Computed values

gaseous Zn4(C5H9O)4(Et)4 in the saturated vapor over solid Zn4(C5H9O)4(Et)4 (C5H9O has SMILES [O-]CC1CCC1), molecular crystal, SG I41/a, 2 f.u./primitive cell | rev-vdW-DF2 (remark: this method missed its lab check on differences between like compounds; melting and decomposition are ignored; this method overstates metal-organics' vapor pressures, on average over tenfold; this functional's sublimation energies depend on the pseudopotentials) | vapour-phase mole fraction at the temperature where the vapour pressure reaches 1 Torr 0.63
zirconium(IV) carbide (Fm-3m, no. 225), dissolved Si, rich limits from the elemental reference phases or the onset of spontaneous vacancy formation, neglecting secondary compound phases | PBEsol on r²SCAN geometries (remark: the same calculation in r2SCAN missed its lab check; this route is in doubt) | equilibrium Ea for Zr-vacancy-assisted diffusion from the ground-state site, Zr-rich 12.45 eV | C-rich equilibrium activation enthalpy of diffusion via V_Zr, with its most stable site as the zero of energy 9.55 eV